DFT results

gaseous GaF2(OH) by PBE0-D3(BJ) → shortest Ga-F distance (centre to ligand) 1.720 Å, longest Ga-F distance (centre to ligand) 1.730 Å, Ga-O distance (centre to ligand) 1.748 Å, intrinsic atomic orbital charge on the central Ga 1.50 e, Bader charge on the central Ga 2.01 e
gaseous GaF3(thf)⁻, doublet, in loosely held pieces, anion of: trifluoro(tetrahydrofuran)gallium by ωB97X-D3(BJ) → shortest Ga-F distance 1.828 Å, Ga-O distance 5.141 Å
gaseous GaF3(OMe2)⁺, doublet, in loosely held pieces, cation of: (dimethyl ether)trifluorogallium by ωB97X-D3(BJ) → shortest Ga-F distance 1.706 Å, Ga-O distance 4.178 Å
gaseous GaF3(SMe2)⁻, doublet, in loosely held pieces, anion of: (dimethyl sulfide)trifluorogallium by ωB97X-D3(BJ) → shortest Ga-F distance 1.803 Å, Ga-S distance 2.244 Å